Compound; System; Method; Remark; Activation volume for migration (positive when the barrier increases with pressure) [Å³]; ∂Em/∂ε_biax in the (001) plane, tensile strain positive [meV/%]; Smallest signed change in migration barrier per unit tensile strain over all orientations, uniaxial stress along [100] [meV/%]; Maximum strain derivative of the migration barrier over orientations, uniaxial stress along [100] (tensile strain positive) [meV/%]
beta-Si₃N₄; Oᵢ migration, path: the lowest for long-range travel along one line, charge -2; DFT-PBEsol; "a rival form or path lies close; not checked against measurements"; -2.1; 99; -24; 60